Calculated properties

| Crystal | Method | Band-averaged optical absorption energy of the F centre calculated with TD-DFT [eV] | TDDFT transition energy of the lowest F-center sub-band [eV] | Energy splitting ΔE of the F center's optical absorption band in TDDFT [eV] |
|---|---|---|---|---|
| antiperovskite Li3SeF | TDDFT on the F centre (PBE0, in an embedded cluster) | 4.34 | 4.34 | 0.00 |